Simulation summary

Y2Ni4AlGe3 in P-4m2
functional: PBEsol
calculated E_g: 0.0 eV

cubic Cu3 Ge4 O12 Sr1 in Im3̄, lattice parameters set to SrCu₃Sn₄O₁₂ values
functional: MACE-MPA-0 (machine-learned potential)
polycrystalline P-wave velocity: 4.427 km/s
speed of sound (shear waves, polycrystal): 1.817 km/s
θ_D^el: 268.6 K

tetragonal intermetallic Sr₄CaZn in P4/mmm
functional: PBEsol
density of states within about 0.2 eV of the Fermi energy: 1.130 states/eV per atom

cubic Co4 Hf1 In4 Pt4 Zr3 in P4̄3m, ↑↑↓↓ spin order
functional: PBEsol
density of states within about 0.4 eV of the Fermi energy: 0.691 states/eV per atom
highest spin moment of any atom: 1.298 μ_B

Ni7Cu3 in C2/m
functional: PBEsol
formation energy from the elements: 0.0 eV/atom

cubic Kr in Fm3̄m, under an applied pressure of 6 GPa
functional: HSE06+D3
calculated E_g: 9.2 eV
expt.: Kr (solid, Fm-3m) at ambient pressure: band gap = 11.7 eV (20 K, optical absorption)

monoclinic C₄H₁₂Ag₂N₄O₈Pt in P2₁/c, under an applied pressure of 0.5 GPa
functional: HSE06+D3
lattice parameter a: 3.601 Å
lattice constant b: 8.977 Å
lattice parameter c: 20.14 Å
density ρ: 3.405 g cm⁻³
average nearest-neighbor distance: 1.207 Å
minimum distance from H to its nearest neighbors: 1.011 Å

cubic C6 Fe1 Mn1 N6 Rb2 in Fm3̄m
functional: mBEEF
net magnetic moment μ: 0.3 μ_B/atom

Sc4TeS2 in Cmcm, +1% biaxial strain in the (010) plane
functional: r2SCAN
calculated E_g: 0.0 eV

Mn2Co2Al7 in C2/m
functional: PBEsol+DMFT
largest persistent d-electron local moment in the paramagnet: 1.634 μ_B
largest instantaneous d-shell magnetic moment: 2.428 μ_B

tetragonal intermetallic V₄GaPb in P4/mmm
functional: r2SCAN
atomic volume: 15 Å³/atom

RbMgCrF6 in P312
functional: rMGGAC
net magnetic moment μ: 0.3 μ_B/atom

cubic intermetallic Pt₇Ni in Fm3̄m
functional: PBEsol
density of states within about 0.2 eV of the Fermi energy: 1.668 states/eV per atom
spin polarization near the Fermi level: -25.79 %
shear modulus (VRH average): 86.11 GPa
E_VRH: 234.2 GPa
elastic stiffness coefficient c11: 367.0 GPa
elastic stiffness coefficient c12: 234.0 GPa

Ge2SeTe, sheet, +1.5% biaxial strain in its plane
functional: N12-SX
remark: doubtful: it relaxed to a cell whose proportions differ from the given one's by over 8%
ionization potential (IP): 4.6 eV

rhombohedral cesium sodium arsenide (CsNa₂As) in R3m
functional: MACE-MPA-0 (machine-learned potential)
formation energy from the elements: -0.4 eV/atom

Co6NiPd in Pm
functional: HSE06
net magnetic moment μ: 1.5 μ_B/atom